indium gallium zinc oxide (InGaZnO4) in P2/m, #10, antisite Zn on the Ga sublattice adjacent to H at an interstitial site, Ga and Zn ordered in rows, charge +1, spin 1/2, about C1 symmetry, nucleus: Zn with 5 O at 1.93 to 2.17 Å, part of the defect, 2.06 Å from the atom with the most spin by r2SCAN on HSE06 geometries (remark: the isotropic part lacks core polarization) -> isotropic ⁶⁷Zn hyperfine coupling a -12.6 MHz, axial ⁶⁷Zn hyperfine coupling b (A∥ = a + 2b) -1.09 MHz
reaction MoOF4(g) + 2 H2O(g) → Mo(s) + 3/2 O2(g) + 4 HF(g) by optB88-vdW//rev-vdW-DF2 (remark: this method missed its lab check, putting depositions too far uphill) -> electronic reaction energy 8.80 eV, reaction free energy with each gas at 1 bar (200 °C) 7.08 eV, reaction free energy with each gas at 1 bar (300 °C) 6.75 eV, reaction free energy with each gas at 1 bar (400 °C) 6.42 eV
gas-phase reaction WOF → WF + O by a collision-limit estimate on ωB97M-V//PBE0-D3(BJ) with Lindemann falloff (remark: not checked against measurements) -> log10 of an upper bound on the rate constant in s⁻¹ (300 °C, in 100 Pa of N2) -56.2
SiHBr* → SiBr* + H* on the Si-terminated (10-11) surface of hexagonal MoSi2 by optB88-vdW//rev-vdW-DF2 (remark: the same calculation in rev-vdW-DF2 missed its lab check) -> activation barrier from the adsorbed reactant 0.19 eV
PtTl2 in I4/mcm, #140, geometry optimized at the r²SCAN level by hybrid DFT (HSE06) -> product ρλ of resistivity and mean free path (constant mean free path, along a) 13.8 ×10⁻¹⁶ Ω m², product ρλ of resistivity and mean free path (constant mean free path, along c) 20.8 ×10⁻¹⁶ Ω m², product ρλ of resistivity and mean free path (constant mean free path, from the conductivity's mean over directions) 15.5 ×10⁻¹⁶ Ω m²
the gas-phase dissociative ionization e⁻ + MeCHO → HCO⁺ + CH3 + 2 e⁻, parent molecule: acetaldehyde by B2GP-PLYP-D3(BJ)//ωB97X-D3(BJ) (remark: this method's mean absolute error is over its lab check's limit) -> thermochemical threshold energy at 0 K 11.66 eV
hydroxyl-covered monoclinic HfO2(-111) with OH densities of 2.3 nm⁻² (terminal) and 2.3 nm⁻² (bridging), Cl atom (in Cl3Si; bonded to Si) of the adsorbed product of the step O-H* + SiCl4 → O-SiCl3* + HCl, surface concentration Γ = 0.76 nm⁻² by r2SCAN+rVV10 (remark: the product may have lower forms) -> bond length Cl-Si 2.12 Å, height above the adsorbate-free surface's top heavy atom 2.7 Å
unpassivated Ir(111) surface, reaction MoOCl4 → MoOCl3* + Cl* (dissociative adsorption), cell cross-section 1.02 nm² parallel to the surface by rev-vdW-DF2//r2SCAN+rVV10 (remark: not checked against measurements) -> reaction energy (from the separated reactants to the product) -3.07 eV